Simulation summary

Crystal & Space group & Method & E_form [eV atom⁻¹] \\
\hline
ZrPt₂ & Immm & TM & -0.94 \\